Calculated properties

[HSE06 on r²SCAN geometries] amorphous InGaZnO4 of low density (5.53 g/cm³), O atom (bonded to 3 In and 1 Zn at 1.99 to 2.30 Å), defect-free, quenched sample 8 (remark: such values missed their lab check; a learned potential made the glass): quadrupole coupling C_Q of ¹⁷O = -1.14 MHz